First-principles data

At the RPBE//rev-vdW-DF2 level, HCOO adsorbed on the Mo(321) surface precovered with 6.3 × 10^14 Br atoms/cm² (A = 1.11 nm²) (remark: the same calculation in rev-vdW-DF2 missed its lab check on clean surfaces) shows a formation energy E_f with respect to gaseous H₂O, CH₄ and H₂ of 1.81 eV and a ΔΔE_ads vs. clean surface (positive = weaker binding) of 1.53 eV.

According to optB88-vdW//rev-vdW-DF2, ZrCpCl3 adsorbed on Si-terminated ZrSi2(021) (axes c < a < b) (remark: the same calculation in rev-vdW-DF2 missed its lab check on binding energies) has an adsorption free energy in the harmonic approximation at 200 °C and 10 Pa of -0.15 eV, an adsorption free energy in the harmonic approximation at 300 °C and 10 Pa of 0.13 eV and an adsorption free energy in the harmonic approximation at 400 °C and 10 Pa of 0.42 eV.

At the r2SCAN-D4/SMD//B3LYP-D4 level, the cleavage of the Si–Si bond in the Si cluster model SiH₂F-SiH₃ by aqueous NH₂O⁻ (plus 3 explicit H2O, etchant conc. 1 M, proceeding associatively) (remark: this method missed its lab check) shows a Gibbs free energy of the fourth transition state (H transfer) relative to the separated reactants at 25 °C of -15.1 kJ/mol and a ΔG_PC relative to isolated reactants (T = 25 °C) of -134.8 kJ/mol.

At the DFT-LDA level, ZB AlN containing 16.7% zinc and 16.7% germanium (cation basis) (0 GPa, Al₃₂Zn₈Ge₈N₄₈ quasirandom supercell, single configuration) (remark: not checked against measurements) shows an energy referenced to the wurtzite polymorph of -3.6 meV per formula unit.